Calculations on Cu3LaS3 [R-3] with HSE06+D3 yield a volume of 18.1 Å³/atom.

With HSE06+D3, we obtain for AlSn2I3Cl4 [P-3] a volume of 34.8 Å³/atom.

Calculations on AsLaORh [P4/nmm] with r2SCAN meta-GGA yield a density of 7.56 g/cm³, an energy above competing phases of -98 meV/atom, a cohesive energy of 5.94 eV/atom and a states at Fermi level of 0.38 per eV per atom.

With HSE06 hybrid DFT, we obtain for Sr5Bi2Te2 [P21] a calculated band gap of 1.63 eV.

Calculations on C2MoRe3 [P-6m2] with r2SCAN meta-GGA yield a calculated band gap of 0.00 eV.

Calculations on a (010)-oriented surface of Al7GaN8 [Cm] with r2SCAN meta-GGA yield a surface energy of 3.30 J/m2.

With r2SCAN meta-GGA, we obtain for the (001) surface of TlTa2S4 [P21/m] an ionization energy of 3.14 eV.

Calculations on O7V3 [I4/mmm] with r2SCAN meta-GGA yield a bulk modulus of 172 GPa.

Calculations on a (103)-oriented surface of NdNi2Si2 [I4/mmm] (treated as non-magnetic) with r2SCAN meta-GGA yield a surface energy of 1.44 J/m2.

Calculations on As6Co20Cs [Cmmm] with r2SCAN meta-GGA yield an energy of formation of -0.04 eV/atom.

Calculations on Sc(SH)S [P3m1] with r2SCAN meta-GGA yield an energy of formation of -1.38 eV/atom.

Calculations on InCrTeO6 [P-31c] with r2SCAN+U yield a net moment of 0.00 μB/atom.